Computed values

r2SCAN predicts that an IrB3(10-11) slab (P6_3/mmc) has a vacuum work function of 5.07 eV.